First-principles data

Interstitial fluorine (Fᵢ) diffusion in tantalum diboride (P6/mmm) (F in 2-fold B coordination at the rate-determining saddle point for three-dimensional diffusion) was studied in r²SCAN (remark: the real crystal is probably full of vacancies, unlike this ideal one), where its shortest F-B interatomic distance equals 1.49 Å, its distance between the F atom and the closest B site of the perfect lattice equals 0.98 Å and its F jump distance equals 1.83 Å.